Crystal & Space group & Case & Method & Remark & off-center displacement of Si (charge state -1) [Å] & off-center displacement of Si (charge state -2) [Å] & off-center displacement of Si (charge state -3) [Å] \\
\hline
rhombohedral YOF & R-3m & Si on F's site & DFT-HSE06 & this charge state isn't settled & 2.00 & 0.76 & 0.77 \\